Simulation summary

1. Ga₂Se₂S (Imm2): r2SCAN+rVV10 specific heat at constant volume at 298 K 0.349 kJ/(kg K)